Crystal; Case; Theory; Remark; Transition state energy ETS referenced to the free reactants [eV]; ΔE‡_rev (adsorbed products → TS) [eV]
a-SiO2 with a free-OH surface coverage of 1.4 groups/nm²; etch step (*O)3SiF + HF(g) + H2O(g) → (*O)2SiF2 + *OH + H2O(g) (HF breaking the Si-O back bond, with H2O as the proton's relay), at the Si atom initially bonded to one F (1.58 Å) and three O (1.62, 1.64, 1.66 Å), 1.66 Å bond cleaved, 1.45 nm² surface cell; r²SCAN+rVV10; "this method missed its lab check on barriers; one patch of a glass that a learned potential made; one site of one small amorphous model; the surface is metastable, as it has a lower form"; -0.83; 1.67